Computed values

HfZrO$_4$ [P2$_1$, monoclinic], Pt-for-Zr substitution, atomically ordered alloy; DD-RSH-CAM (remark: the carriers may be the host's own; a charge may not be stable; a further charge may be stable); highest stable defect charge state 3 e